Calculated properties

Zr-Ir-Co compound Zr₂IrCo [R-3m, No. 166], +1.5% shear strain between [110] and [001] by PBEsol+DMFT → largest screened d-shell local moment in the paramagnetic phase 0.714 μB, maximum instantaneous local moment of a d shell 1.524 μB, quasiparticle mass enhancement factor m*/mb 1.699
iron diboride [R-3m, No. 166] by RPA@r2SCAN → formation energy -0.04 eV per atom
BaCa₂ScO₄F [I4/mcm, No. 140] by PBEsol → volume per atom 14.2 Å^3/atom
platinum(IV) selenide [P6₃/mmc, No. 194] by PET-OMAD-S (machine-learned potential) (remark: doubtful: it includes the strain energy of another functional's geometry) → energy relative to the P21/c phase 290.1 meV/atom